Simulation summary

Ni2ScSb (space group #194) was studied in r2SCAN, where its formation energy equals -0.6 eV/atom. Within HSE06, RuMnNbTi (space group #216) (remark: doubtful: it includes the strain energy of another functional's geometry) is found to have a formation energy of -0.2 eV/atom.